## rhombohedral YOF [R-3m], Hf on Y's site
HSE06 results
remark: spin-orbit coupling matters here, and is left out; less sure for a partly filled d or f shell; a charge may not be stable; the host's gap may be too narrow; this method missed its lab check
charge-state transition level (1+/0) referenced to the VBM: 5.86 eV
charge-state transition level (1+/0) under the CBM: 0.77 eV

## wurtzite zinc oxide [P6_3mc, no. 186], V_O-V_Zn pair, in its lowest form at each charge
HSEsol results
remark: not checked against measurements
charge-state transition level (1+/0) referenced to the VBM: 0.38 eV
∂(ε(+1/0) − E_VBM)/∂P: -14 meV/GPa
pressure coefficient of the energy separation from the (+1/0) level up to the CBM: 29 meV/GPa

## diamond cubic silicon [Fd-3m, no. 227], Rh_Si defect, in its lowest form at each charge
HSE06 results
remark: the spin is unsure
charge-state transition level (0/1-) referenced to the VBM: 0.89 eV
∂(ε(0/-1) − E_VBM)/∂P: -11 meV/GPa
pressure coefficient of the energy separation from the (0/-1) level up to the CBM: -6 meV/GPa
lab value: Si (Fd-3m): defect level below the conduction band 0.31 eV (for Rh, acceptor, substitutional)

## bixbyite indium(III) oxide [Ia-3, no. 206], B_In defect, on the 24d site with 6 O neighbours at a mean 2.19 Å
HSE06 results
remark: the carriers may be the host's own; a charge may not be stable; the host's gap may be too narrow
charge-state transition level (4+/2+) referenced to the VBM: 0.48 eV
charge-state transition level (4+/2+) under the CBM: 2.13 eV
charge-state transition level (2+/0) referenced to the VBM: 1.15 eV
charge-state transition level (2+/0) under the CBM: 1.45 eV

## monoclinic hafnia, Nb_Hf-V_O pair, on the O site with 4 Hf neighbours at a mean 2.20 Å, net spin 1 μB at charge 0 and 2 μB at charge -1
r2SCAN results
remark: this method missed its lab check
charge-state transition level (0/1-) referenced to the VBM: 3.85 eV
charge-state transition level (0/1-) under the CBM: 0.73 eV

## cubic yttria [Ia-3, no. 206], H_i-H_i pair, in its lowest form at each charge
DD-r2SCAN results
remark: the pair may not be bound; not checked against measurements
charge-state transition level (2+/0) referenced to the VBM: 3.82 eV
∂(ε(+2/0) − E_VBM)/∂P: -1 meV/GPa
pressure coefficient of the energy separation from the (+2/0) level up to the CBM: 30 meV/GPa

## O substituting for Cl in free-standing monolayer BiOCl
rev-vdW-DF2 results
remark: such values missed their lab check
charge-state transition level (0/1-) referenced to the VBM: 0.51 eV
charge-state transition level (0/1-) under the CBM: 2.24 eV
ε(0/-1) vs. vacuum: -7.15 eV

## Si2ON2 [Cmc21], interstitial F
HSE06 results
remark: a lower state may be missing; the host's gap may be too narrow; this method missed its lab check
charge-state transition level (1+/1-) referenced to the VBM: 1.07 eV
charge-state transition level (1+/1-) under the CBM: 5.53 eV